1. L21 ScCu2Al, (110) facet, 6.5 Å slab: DFT (r2SCAN) mean nearest-neighbour (NN) spacing 2.605 Å, distance between the top and bottom atomic planes of the slab 4.629 Å, minimum atomic pair distance r_min 2.576 Å
2. alpha-NiMoO4 (C2/m), W-on-Mo substitution (site 1 of 2), 1-in-4 replacement: hybrid DFT (HSE06) calculated widest gap in the density of states around E_F 4.252 eV, calculated energy gap between occupied and unoccupied states 4.252 eV, net μ_spin per cell 8 μ_B, largest atomic spin magnetic moment 1.747 μ_B; vs experiment: undoped NiMoO4 (C2/m): band gap 2.2 eV
3. ScHfRuCo (F-43m), Rh-on-Co substitution, 1-in-8 replacement: DFT (r2SCAN) (remark: doubtful: the cells may be in different spin or electronic states, so their differences needn't come from the stated change) cell parameter a 6.372 Å, mean distance between the dopant and its 8 nearest neighbours 2.783 Å, ΔV/V (per-atom volumes) 1.750 %
4. Pt2Au3Ag2 (C2/m), (001) surface, 17.0 Å film: HSE03 E_vac − E_F 4.74 eV